r²SCAN gives MoAsP (space group #29) ((2+2) SL) a P–neighbour distance averaged over the 4 closest atoms of 2.433 Å.
PBEsol+DMFT predicts that RuWCo2 (space group Pmm2) (1 + 1 superlattice) has a largest paramagnetic-state d-shell local moment at long times of 0.294 μ_B, a max. d-shell μ_inst of 1.531 μ_B and a quasiparticle mass enhancement of 1.403.
PET-OMAD-S (machine-learned potential) predicts that Ti3S (space group #63) has a G_H of 51.35 GPa, an isotropic Young's modulus in the Voigt–Reuss–Hill (VRH) scheme of 136.2 GPa, a polycrystalline Poisson's ratio ν (Hill average) of 0.326, a longitudinal wave velocity of the polycrystalline aggregate of 6.325 km/s, a S-wave velocity of the polycrystalline material of 3.211 km/s and a Debye characteristic temperature from elastic data of 438.0 K.
PBEsol predicts that Ta5Nb5Ru2 (space group P2/m) (1 + 1 superlattice) has a computed band-gap energy of 0.00 eV.
PET-MAD-S 1.6 (machine-learned potential) predicts that VPdPt (space group #59) ((2+2) SL) has a bulk modulus B of 203 GPa.
MACE-MPA-0 (machine-learned potential) predicts that TiMn2B (space group #63) has a V/N of 10.7 Å^3/atom.
PET-OMAD-S (machine-learned potential) gives Zr2TeSe (space group #26) ((1+1) SL) a Debye characteristic temperature from elastic data of 295.5 K.
PBEsol predicts that Sr2Fe2BiAsN (space group Cm) (1 + 1 superlattice) (remark: not the ground state; doubtful) has a density of states N(E) averaged over approximately E_F ± 0.4 eV of 0.700 states/eV per atom.